PBEsol on HSE06 geometries gives Sr on Hf's site next to a vacancy of O in HfZrO4 (space group Pc) (polar orthorhombic phase, Hf and Zr in alternate (001) planes, charge +1, spin 1/2, on the O site with 2 Hf and 1 Zr at a mean 2.11 Å, about C1 symmetry, nucleus: Hf with 7 O at 2.09 to 2.23 Å, 3.81 Å from the atom with the most spin) (remark: this charge is never the stable one) a spin-up minus spin-down electron count in the atom's Voronoi cell of 0.000 electrons.